DFT results

LAK on r2SCAN geometries gives an O atom (bonded to 1 In and 3 Zn; to 1 In, 1 Ga and 2 Zn without the defect; 2.29 Å from the defect) at an O vacancy (charge 0; the missing O was bonded to 1 In, 1 Ga and 2 Zn; nearest metals Zn at 1.7 Å, Zn at 1.7 Å, Ga at 1.7 Å, In at 2.4 Å and In at 3.4 Å) in amorphous InGaZnO4 cooled from the melt at 270 K/ps (remark: such values missed their lab check; a learned potential made the glass; includes a lasting rearrangement of the glass) a ¹⁷O C_Q of 3.36 MHz.
r²SCAN gives substitutional scandium on the silicon site (Sc_Si) in β-silicon nitride in P6_3/m (charge -1, atom: Si with 4 N at 1.66 to 1.75 Å, 3.0 Å from the defect) a net Bader charge on Si in the ground state of 3.09 e and a Bader charge difference Δq of Si (defective minus pristine crystal) of 0.01 e.
transition-state theory on r2SCAN+rVV10 predicts that bis(cyclopentadienyl)ruthenium adsorbed on a full inhibitor layer of butylphosphonic acid (bound by BuPO3H2 → PC4H10O3* + ½ H2; 5.4 per nm²) on clean (111) surface of copper (supercell area of 1.48 nm²) (remark: not checked against measurements; with estimated vibrations) has a log10 of the molecular desorption rate constant in s⁻¹ at 150 °C of 12.2.
B3LYP-D4/C-PCM with no outer waters predicts that [WO(O2)(OH)2(H2O)2] dissolved in water (distorted pentagonal bipyramidal, singlet, ligand bound by 2 O; ligand, in any protonation state: peroxide) has a d(W–O_ligand) of 1.948 Å, a bond length R(W–O_oxo) of 1.716 Å, a W–O(hydroxide) bond distance of 1.970 Å, a shortest bond distance between tungsten and an aqua ligand of 2.214 Å and a longest W–OH2 bond length of 2.359 Å.
HSE gives Pb on C's site in C in Fd-3m (with the pure elements as reservoirs) (remark: not converged with the cell's size; not checked against measurements) a formation energy (EF = Eg/2) of 17.09 eV, a favored charge state for the Fermi level at the gap center of 0.00 e and a formation energy at the VBM for charge state 0 of 17.09 eV.
rev-vdW-DF2 predicts that the (310) surface of CuAl in C2/m (outer planes as cut: Al/Cu/Cu/Al2 at depths of 0.0/0.2/0.5/0.9 Å, axes: 12.1 × 4.1 × 6.9 Å) (remark: not checked against measurements) has a γ_surf (at mid-range chemical potentials) of 1.59 J m-2, a γ_surf (Al-poor limit) of 1.60 J m-2 and a γ_surf (Al-rich limit) of 1.58 J m-2.
one-shot HSE06 on r2SCAN+rVV10 orbitals and geometries gives a free-standing (100) film of 2 cation layers cut from monoclinic (P21/c) HfO2 (bare) (remark: not checked against measurements; the k-mesh can miss a band edge) an ionisation energy I (mean of top and bottom faces) of 8.38 eV, an electron affinity E_vac − EC (avg. of both sides) of 3.07 eV and a calculated VBM–CBM gap (counting any surface states) of 5.31 eV.
r2SCAN+rVV10 predicts that layered hexagonal (held flat) Al0.67Sc0.33N with Ga on 8.33% of the cation sites (stress-free, one quasi-random Al28Sc16Ga4N48 cell) has an effective number of nearest neighbors of Al of 4.5, an average bond length of Al of 1.975 Å, an effective number of nearest neighbors of Sc of 4.8, an average bond length of Sc of 2.111 Å, an effective number of nearest neighbors of Ga of 4.4 and an average bond length of Ga of 2.013 Å.
r2SCAN + a wind-force scattering model gives the jump of one host W atom into a neighboring W vacancy in WSi2 in I4/mmm (3.21 Å jump with fractional vector 0, -1, 0) (remark: this method missed its lab check; the scattering model may not suit this case; its sign is often wrong in transition metals) a wind effective valence times resistivity, K, with the current parallel to the atomic jump (negative sign for a wind force along the electron flow) of -2790 micro-ohm cm.
PBE0-D3(BJ)//ωB97X-D3(BJ) predicts that the gas-phase dissociative ionization e⁻ + Zr(NMe2)(OH) → Zr(OH)⁺ + NMe2 + 2 e⁻ (remark: not checked against measurements; a ground state's spin is unsure) has a thermodynamic threshold (T = 0 K) of 9.79 eV.
RPBE//rev-vdW-DF2 gives MoCp(CO) adsorbed on Mo(321) (remark: the same calculation in rev-vdW-DF2 missed its lab check) a reaction energy to form it from solid molybdenum and gaseous CH4, H2O and H2 of 6.02 eV.
r2SCAN-D4//ωB97X-D3(BJ) gives the gas-phase ion-pair dissociation e⁻ + SiFCl2Br → SiFCl2⁺ + Br⁻ + e⁻ (remark: not checked against measurements) a thermodynamic threshold (T = 0 K) of 8.90 eV.
r2SCAN+rVV10 gives a rutile-type TiO2–HfO2 superlattice with (110) interfaces ((m, n) = (1, 1) cation planes, stress σ = 0, SG Pm) (remark: not checked against measurements) an average Ti bond length of 1.947 Å, a length of the shortest bond to any titanium atom of 1.811 Å, an effective number of neighbours coordinating titanium of 5.1, a largest titanium shift from the ideal position of 0.23 Å, an average Hf bond length of 2.060 Å and a length of the shortest bond to any hafnium atom of 2.043 Å.
HSE06 on r2SCAN geometries gives an O atom (bonded to 2 In, 1 Ga and 1 Zn; 3.53 Å from the defect) at interstitial H (charge +1; as a hydroxyl; nearest metals Ga at 2.4 Å, In at 2.6 Å, In at 2.9 Å, In at 3.1 Å and In at 3.3 Å) in a-InGaZnO (In:Ga:Zn = 10:1:1) (remark: such values missed their lab check; a learned potential made the glass; includes a lasting rearrangement of the glass) a ¹⁷O C_Q of 2.75 MHz.
ωB97M-V/SMD//B3LYP-D4 predicts that the Si(OSiH3)3-CH3 + H2SO5 reaction in water (Si–C bond oxidation, low-k OSG cluster model) (3 further explicit waters, etchant at 1 mol/L, its parts already together, an alternative to the lowest path found, one-step oxidation) (remark: this method missed its lab check; probably too high, as this functional overestimates saddles with a long O-O bond) has an overall free-energy barrier ΔG‡ (25 °C, largest climb from the reactants or any earlier minimum) of 188.9 kJ/mol.
optB88-vdW on rev-vdW-DF2 geometries predicts that an ordered monolayer of the thiol C8H18S (R-SH → RS* + H*, R = octyl, H* on a surface anion) on bare GaN(10-10) (2.43 molecules per nm², 2 per cell) (remark: not checked against measurements) has an energy of reaction per attached molecule starting from the unfunctionalised substrate and the gas (negative if downhill) of -3.55 eV.
ωB97M-V//ωB97X-D3(BJ) gives the gas-phase ion-pair formation e⁻ + InBr3(py) → InBr2(py)⁺ + Br⁻ + e⁻ (py: pyridine) (remark: not checked against measurements) a thermodynamic threshold (T = 0 K) of 6.51 eV.
DD-PBE0 on HSE06 geometries predicts that an indium substitutional neighboring the iron interstitial (In_Si–Fe_i) in diamond cubic silicon in Fd-3m (charge +1, spin 2, about Cs symmetry, nucleus: In with 4 Si at 2.50 to 2.65 Å and 1 Fe at 2.77 Å, part of the defect, 2.77 Å from the atom with the most spin) (remark: the isotropic part lacks core polarization) has a ¹¹⁵In isotropic hyperfine constant of -8.19 MHz and a ¹¹⁵In dipolar hyperfine coupling T (A∥ = A_iso + 2T) of 16.2 MHz.
harmonic transition-state theory on optB88-vdW//rev-vdW-DF2 predicts that the surface reaction SiHI* → SiI* + H* on the Si-terminated PtSi(011) surface (axes b < a < c) (remark: the same calculation in rev-vdW-DF2 missed its lab check on barriers) has a log10 of the forward rate constant in s⁻¹ at 200 °C of 8.9, a log10 of the forward rate constant in s⁻¹ at 300 °C of 9.6, a log10 of the forward rate constant in s⁻¹ at 400 °C of 10.1 and a log10 of the reverse rate constant in s⁻¹ at 300 °C, per site at unit coverages of 5.7.
PBEsol ΔSCF on r2SCAN+rVV10 geometries gives a C atom (bonded to 3 H and Al, and to Ru of the surface; one of 2 alike) of intact adsorbed AlMe3 on pristine RuAl(110) (surface coverage 1.00 nm⁻²) (remark: not checked against measurements) a C 1s binding energy plus the adsorbate-free surface's work function, minus the 1s binding energy of C bonded to 3 H and Al in gaseous AlMe3 of -0.86 eV.
r²SCAN predicts that an O atom (bonded to 1 In and 2 Zn; 2.76 Å from the defect) at interstitial H (charge +1; as a hydroxyl; nearest metals Ga at 2.3 Å, Zn at 2.5 Å, In at 2.6 Å, In at 2.9 Å and Ga at 2.9 Å) in amorphous In-Ga-Zn oxide (In:Ga:Zn = 1:3:6) (remark: not checked against measurements; a learned potential made the glass; without the cell's charged background, about 0.2 eV higher per unit of positive charge; with the core hole its sign may differ) has an initial-state oxygen 1s core-electron binding energy minus its mean value in the film without defects of -0.50 eV and a defect-induced initial-state shift in the O 1s binding energy of the same atom of 0.11 eV.
GGA-PBEsol gives perovskite-type SrTiO3 ((110) film at -3% biaxial strain, space group Imm2, pseudocubic axes a ≤ b) (remark: the same calculation in r2SCAN+rVV10 missed its lab check; functionals disagree on whether it's polar; the cell is polar, so this may be a frozen ferroelectric's response; r2SCAN+rVV10 missed a lab check of how strain shifts anatase's soft mode; omits the quantum motion that keeps real SrTiO3 non-polar) an ω_soft (E ∥ a) of 72 cm^-1, an ω_soft (E ∥ b) of 72 cm^-1, a soft-mode frequency along the c axis of 165 cm^-1, a relative weight of the soft mode in the phonon part of the permittivity (E ∥ a) of 0.29, a soft-mode dielectric strength normalised to the sum over all polar phonons (E ∥ b) of 0.27 and a Δε_soft/ε_ion along c of 0.46.
ωB97M-V//ωB97X-D3(BJ) predicts that the gas-phase addition of CH3OH to MoO2Br2 to form MoO(CH3O)(OH)Br2 (remark: not checked against measurements) has a singlet TS enthalpy relative to isolated reactants (T = 298 K) of 68.9 kJ/mol.
r2SCAN + SOC gives NiSi in Pmmn (with the a axis shorter than b) (remark: not checked against measurements) a specific Sharvin conductance, (001) plane of 0.599 ×10¹⁵ S/m², a specific Sharvin conductance, (100) plane of 0.510 ×10¹⁵ S/m², a specific Sharvin conductance, (010) plane of 0.486 ×10¹⁵ S/m², a specific Sharvin conductance, (110) plane of 0.503 ×10¹⁵ S/m², a specific Sharvin conductance, (101) plane of 0.574 ×10¹⁵ S/m² and a specific Sharvin conductance, (011) plane of 0.552 ×10¹⁵ S/m².